Calculated properties

With DFT (r2SCAN), we obtain for Zr5Fe2Pt (I4/mcm) an electrons per atom (filled shells, Zr 4d) of 3.1, a band centre from the Fermi level (filled shells, Zr 4d) of -1.89 eV, an electrons per atom (filled shells, Fe 3d) of 6.8, a band centre from the Fermi level (filled shells, Fe 3d) of -2.40 eV, an electrons per atom (filled shells, Pt 5d) of 8.8 and a band centre from the Fermi level (filled shells, Pt 5d) of -3.95 eV.
With DFT (r2SCAN), we obtain for Sc2AuSe (R-3m) an electrons per atom (filled shells, Sc 3d) of 1.9, a band centre from the Fermi level (filled shells, Sc 3d) of -2.49 eV, an electrons per atom (filled shells, Au 5d) of 9.6, a band centre from the Fermi level (filled shells, Au 5d) of -5.12 eV, an electrons per atom (filled shells, Se 4p) of 4.8 and a band centre from the Fermi level (filled shells, Se 4p) of -4.58 eV.
Calculations on Y5O4F7 (Aea2) with DFT (r2SCAN) yield an electrons per atom (filled shells, Y 4d) of 1.1, a band centre from the valence band top (filled shells, Y 4d) of -2.98 eV, an electrons per atom (filled shells, O 2p) of 4.9, a band centre from the valence band top (filled shells, O 2p) of -1.34 eV, an electrons per atom (filled shells, F 2p) of 5.6 and a band centre from the valence band top (filled shells, F 2p) of -4.04 eV.
With DFT (r2SCAN), we obtain for LaPt3Al5 (Pnma) an electrons per atom (filled shells, La 5d) of 2.2, a band centre from the Fermi level (filled shells, La 5d) of -2.68 eV, an electrons per atom (filled shells, La 4f) of 0.2, a band centre from the Fermi level (filled shells, La 4f) of -2.08 eV, an electrons per atom (filled shells, Pt 5d) of 9.0 and a band centre from the Fermi level (filled shells, Pt 5d) of -4.20 eV.
With DFT (r2SCAN), we obtain for NiRh2Pt (P4/mmm) an electrons per atom (filled shells, Ni 3d) of 8.7, a band centre from the Fermi level (filled shells, Ni 3d) of -2.26 eV, an electrons per atom (filled shells, Rh 4d) of 8.2, a band centre from the Fermi level (filled shells, Rh 4d) of -2.92 eV, an electrons per atom (filled shells, Pt 5d) of 8.9 and a band centre from the Fermi level (filled shells, Pt 5d) of -3.99 eV.
With DFT (r2SCAN), we obtain for MgSeF6 (P21/c) an electrons per atom (filled shells, Se 4p) of 1.6, a band centre from the valence band top (filled shells, Se 4p) of -6.39 eV, an electrons per atom (filled shells, F 2p) of 5.5 and a band centre from the valence band top (filled shells, F 2p) of -3.15 eV.
Calculations on Na2Ag2HfSe4 (C2/m) with DFT (r2SCAN) yield an electrons per atom (filled shells, Ag 4d) of 9.8, a band centre from the valence band top (filled shells, Ag 4d) of -4.13 eV, an electrons per atom (filled shells, Hf 5d) of 2.6, an electrons per atom (filled shells, Se 4p) of 4.9 and a band centre from the valence band top (filled shells, Se 4p) of -2.89 eV.
Calculations on BaMn8O16 (P2/c) with r²SCAN+U yield an electrons per atom (filled shells, Ba 5p) of 5.9, a band centre from the valence band top (filled shells, Ba 5p) of -12.02 eV, an electrons per atom (filled shells, Mn 3d) of 4.8, a band centre from the valence band top (filled shells, Mn 3d) of -4.96 eV, an electrons per atom (filled shells, O 2p) of 5.0 and a band centre from the valence band top (filled shells, O 2p) of -4.24 eV.
Calculations on CsRuH2F8 (C2/m) with DFT (r2SCAN) yield an electrons per atom (filled shells, Cs 5p) of 6.0, a band centre from the valence band top (filled shells, Cs 5p) of -4.93 eV, an electrons per atom (filled shells, Ru 4d) of 5.2, a band centre from the valence band top (filled shells, Ru 4d) of -4.15 eV, an electrons per atom (filled shells, H 1s) of 0.2 and a band centre from the valence band top (filled shells, H 1s) of -6.34 eV.
With r²SCAN+U+rVV10, we obtain for C6H18N2O10Te2V2 (P21/c) an electrons per atom (filled shells, N 2p) of 3.0, a band centre from the valence band top (filled shells, N 2p) of -6.63 eV, an electrons per atom (filled shells, H 1s) of 0.6, a band centre from the valence band top (filled shells, H 1s) of -5.23 eV, an electrons per atom (filled shells, V 3d) of 2.9 and a band centre from the valence band top (filled shells, V 3d) of -2.82 eV.
With r²SCAN+U, we obtain for 6H hexagonal perovskite Ba3Cr2MoO9 an electrons per atom (filled shells, O 2p) of 5.1 and a band centre from the valence band top (filled shells, O 2p) of -3.05 eV.
Calculations on Cs3Ge2I4Cl3 (Imm2) with r²SCAN+rVV10 yield an electrons per atom (filled shells, Cs 5p) of 6.0, a band centre from the valence band top (filled shells, Cs 5p) of -8.33 eV, an electrons per atom (filled shells, Ge 4s) of 1.9, a band centre from the valence band top (filled shells, Ge 4s) of -7.08 eV, an electrons per atom (filled shells, Ge 4p) of 1.7 and an electrons per atom (filled shells, I 5p) of 5.4.
Calculations on ZrTaIr2 (Pmma) with DFT (r2SCAN) yield an electrons per atom (filled shells, Zr 4d) of 3.0, a band centre from the Fermi level (filled shells, Zr 4d) of -2.61 eV, an electrons per atom (filled shells, Ta 5d) of 3.9, a band centre from the Fermi level (filled shells, Ta 5d) of -3.42 eV, an electrons per atom (filled shells, Ir 5d) of 7.9 and a band centre from the Fermi level (filled shells, Ir 5d) of -3.38 eV.
Calculations on In2UBr2Cl4 (C2/m) with r²SCAN+U yield an electrons per atom (filled shells, Br 4p) of 5.3, a band centre from the valence band top (filled shells, Br 4p) of -1.78 eV, an electrons per atom (filled shells, Cl 3p) of 5.3 and a band centre from the valence band top (filled shells, Cl 3p) of -2.68 eV.
Calculations on Cu2CoF9 (C2/m) with r²SCAN+U yield an electrons per atom (filled shells, Cu 3d) of 8.6, a band centre from the valence band top (filled shells, Cu 3d) of -3.30 eV, an electrons per atom (filled shells, Co 3d) of 6.6, a band centre from the valence band top (filled shells, Co 3d) of -4.43 eV, an electrons per atom (filled shells, F 2p) of 5.6 and a band centre from the valence band top (filled shells, F 2p) of -2.14 eV.
With DFT (r2SCAN), we obtain for CaAg4Al (Cmmm) an electrons per atom (filled shells, Ag 4d) of 9.8, a band centre from the Fermi level (filled shells, Ag 4d) of -5.17 eV, an electrons per atom (filled shells, Al 3p) of 2.9 and a band centre from the Fermi level (filled shells, Al 3p) of -2.76 eV.